Simulation summary

Compound  System  Functional  Remark  Result
amorphous HfO2 with 6.7 OH per nm²  reaction O-H* + ZnEt2 → O-ZnEt* + C2H6 (ZnEt2 = diethylzinc), 1.19 nm² cell  ωB97M-V//r²SCAN+rVV10  not checked against measurements; one patch of a glass that a learned potential made  reaction energy from the separated reactants to the adsorbed products -2.22 eV; reaction energy between isolated reactants and isolated products -1.89 eV; overall reaction energy, separated reactants to separated products (annealed surface) -2.01 eV; energy required to desorb the gaseous product 0.33 eV
pristine TiN(100)  reaction Mo(cht)(CO)3 → C10H7MoO3* + H* (by C-H scission, on the surface's metal atoms; Mo(cht)(CO)3 = tricarbonyl(cycloheptatriene)molybdenum) at a full inhibitor layer of trimethoxy(propyl)silane (bound by Si(nPr)(OMe)3 → SiC5H13O2* + CH3O*; 1.7 per nm²), 1.78 nm² cell  r²SCAN+rVV10  not checked against measurements  reaction energy from the separated reactants to the adsorbed products 0.62 eV